Formula & Space group & System & Theory & Result \\
\hline
monoclinic AlB5P5As & Pm & +2% strain applied along the [010] axis & r²SCAN & maximum first-shell bond length around phosphorus 2.266 Å; average lateral strain -0.253 % \\
orthorhombic Ag3PS4 & Pmn2_1 & (001)-plane biaxial strain: +1.5% & HSE & maximum first-shell bond length around phosphorus 2.068 Å; perpendicular strain ε_⊥ along the (001) normal -1.275 % \\
orthorhombic In3Al2P3As2 & Imm2 & (001)-plane biaxial strain: -1% & HSE & maximum first-shell bond length around phosphorus 2.545 Å; perpendicular strain ε_⊥ along the (001) normal 1.041 % \\
orthorhombic Al3PAs2 & Imm2 & (001)-plane biaxial strain: +1.5% & r²SCAN & maximum first-shell bond length around phosphorus 2.405 Å; perpendicular strain ε_⊥ along the (001) normal -1.468 % \\
monoclinic Ti4PAsBiSb & P2/m & (001)-plane biaxial strain: -1.5% & r²SCAN & maximum first-shell bond length around phosphorus 2.415 Å; perpendicular strain ε_⊥ along the (001) normal 1.485 % \\
orthorhombic KAu2PSe4 & I222 & P = 6 GPa & HSE & maximum first-shell bond length around phosphorus 2.203 Å; dilatation ΔV/V -20.62 % \\
orthorhombic Al3P2As & C222 & P = 1.5 GPa & r²SCAN & maximum first-shell bond length around phosphorus 2.373 Å; dilatation ΔV/V -1.669 % \\
monoclinic InGa3P2Sb2 & Pm & -1.5% strain applied along the [100] axis & r²SCAN & maximum first-shell bond length around phosphorus 2.518 Å; average lateral strain 0.254 % \\